| crystal | space group | system | theory | remark | result | observed |
|---|---|---|---|---|---|---|
| 2H-CSi(10-10) surface | - | d_slab = 13.3 Å, hydrogen termination | HSE06@PBE | - | theoretical lowest direct band-gap energy E_dir 4.026 eV | bulk CSi (3C, F-43m): smallest direct gap 5.8 eV (X5v-X1c critical point transition, assigned with band calculation, reflectivity) |
| CN4Si2(100) surface | Aea2, no. 41 | d_slab = 11.0 Å | LDA | doubtful: it includes the strain energy of another functional's geometry | surface formation energy 1.50 J/m² | - |
| CsGa9Rb2 | I-4m2, no. 119 | - | HSE06@PBE | doubtful: the k-points may have missed a band edge, or a crossing of bands | theoretical band gap Eg 0.41 eV | - |
| AlGaO3(0001) surface | R-3, no. 148 | d_slab = 17.7 Å | PBEsol | - | average nearest-neighbor distance 1.868 angstrom; film thickness measured between the outermost atomic centers 15.73 angstrom; minimum nearest-neighbour distance 1.775 angstrom | - |
| ReO3-type O3W | - | neutral interstitial H (H_i), 32-atom supercell, W-rich conditions | PBE | - | E_form 2.45 eV | - |
| CrNbP2W2 | P4mm, no. 99 | Hf-for-Nb substitution (Hf_Nb), 1-in-4 replacement | LDA | doubtful: it includes the strain energy of another functional's geometry | substitutional energy -0.01 eV | - |
| cubic BP | - | Si-for-P substitution (Si_P), 1-in-27 replacement | PBEsol | doubtful: the moment doesn't fit the electron count, so bands are partly filled on this k-mesh | total spin magnetic moment of the cell 0.754 μ_B; largest on-site spin moment 0.024 μ_B | - |
| O6PbSrTi2 | P4mm, no. 99 | - | LDA+U | doubtful: the cell is unstable against strain in DFT | C11 358.5 GPa; C12 125.7 GPa; C13 118.2 GPa; C33 365.7 GPa; C44 114.2 GPa | - |
| OZn(10-10) surface | - | d_slab = 14.2 Å | PBE+D3 | doubtful: it includes the strain energy of another functional's geometry | surface formation energy 1.15 J/m² | - |
| Na2NbO6Ta | R-3, no. 148 | - | HSE06@PBE | - | theoretical band gap Eg 4.10 eV | - |
| orthorhombic Cu2GeSe3(100) surface | Imm2, no. 44 | d_slab = 8.0 Å | PBEsol | doubtful | density of states within about 0.2 eV of the Fermi energy 0.162 states/eV per atom | - |
| CO8Si2Sn | C2, no. 5 | - | revTPSS | - | theoretical band gap Eg 3.10 eV | - |
| Bi2GeTe4 | R-3m, no. 166 | As-for-Te substitution (As_Te) (3-fold site), 1-in-16 replacement | rev-vdW-DF2 | - | lattice parameter along the a axis 4.323 angstrom; unit-cell edge length c 41.24 angstrom; mean dopant-site bond length (CN = 3) 2.851 angstrom; per-atom volume change ΔV/V0 -2.141 % | - |
| Be2Cr | P63/mmc, no. 194 | - | LDA | doubtful | density of states within about 0.4 eV of the Fermi energy 0.388 states/eV per atom | - |
| AsGa(110) surface | - | d_slab = 10.2 Å | HSE06@PBE | - | electron affinity (EA) 3.88 eV | electron affinity 4.07 eV (single crystal, (110) face, photoelectric threshold minus gap) |
| HfMoAs4 | Cm | Zn substituting for As (next to 3 As, 2 Hf and 3 Mo), 1 in 24 | MACE-MPA-0 (machine-learned potential) | - | substitutional energy 1.08 eV | - |
| BaMg2N2 | - | (110) slab, approximately 11 Å thick, indexed in the ordered unit cell, with Ca on the outermost Ba sites | r2SCAN | doubtful: the gap is so narrow that the bands may be crossed or inverted | theoretical lowest direct band-gap energy E_dir 0.175 eV | - |
| Al4MgO8Zn | F-43m, no. 216 | - | PBEsol | - | bulk modulus B0 197 GPa | - |
| CdHgSeTe(11-20) surface | R3m, no. 160 | d_slab = 9.1 Å | PET-MAD-S 1.6 (machine-learned potential) | - | surface formation energy 0.24 J/m² | - |
| AlMo6Pt | Pm-3, no. 200 | - | LDA | - | speed of sound (shear waves, polycrystal) 3.381 km s⁻¹; Debye temperature ΘD from the average sound velocity 456.9 K | - |
| NbPS(001) surface | Immm, no. 71 | d_slab = 11.9 Å | PBEsol | - | work function φ 5.08 eV | - |
| GeSe | - | sheet, under -1% of biaxial strain in its plane | PBE+D3(BJ) | doubtful | electron affinity (EA) 2.97 eV | - |
| Cd7MgS4Se2Te2 | Pm, no. 6 | - | PW91 | - | theoretical band gap Eg 0.39 eV | - |
| Ba2O6SnTi | Fm-3m, no. 225 | Ta-for-Sn substitution (Ta_Sn), 1-in-4 replacement | r2SCAN | - | lattice parameter along the a axis 8.130 angstrom; mean dopant-site bond length (CN = 6) 2.017 angstrom; per-atom volume change ΔV/V0 -0.061 % | - |
| Mg2N4SiSn | I-4, no. 82 | - | PET-OMAD-S (machine-learned potential) | - | GH 70.80 GPa; VRH Young's modulus 183.1 GPa; C11 220.8 GPa; C12 102.0 GPa; C13 127.0 GPa; C33 175.6 GPa | - |
| BaCa3F4Cl4 | I4mm | - | WC | doubtful | directionally averaged hole effective mass (harmonic mean) 1.317 m_0 | - |
| diamond (C) | - | (110) surface plane, d_slab = 8.8 Å, hydrogen termination | PBEsol | - | theoretical band gap Eg 2.14 eV | bulk C (diamond, Fd-3m): band gap 5.4 eV (300 K) |
| In3P2Sb(100) surface | Imm2, no. 44 | d_slab = 8.6 Å | r2SCAN+D3(BJ) | - | theoretical lowest direct band-gap energy E_dir 1.506 eV | - |
| cubic BaO3Ti | - | - | PBE | - | bulk modulus B0 162 GPa | bulk modulus 200 GPa (cubic perovskite) |
| Nb(111) surface | - | d_slab = 4.8 Å | PET-OMAD-S (machine-learned potential) | - | surface formation energy 2.56 J/m² | Nb (Im-3m): mean surface energy 2.21 J/m² (at melting point, in vacuum, zero creep) |
| Ta2O5 | Cmmm | Nb substituting for Ta, 1 in 8 | HSE06@PBE | - | theoretical widest DOS gap near the Fermi level EF 3.852 eV; theoretical E_LUMO − E_HOMO 3.852 eV | undoped Ta2O5 (phase not stated): band gap 3.9 eV |
| GeMoSi5W2(010) surface | Cm, no. 8 | d_slab = 4.6 Å | PBEsol | - | average nearest-neighbor distance 2.505 angstrom; film thickness measured between the outermost atomic centers 3.785 angstrom; minimum nearest-neighbour distance 2.476 angstrom | - |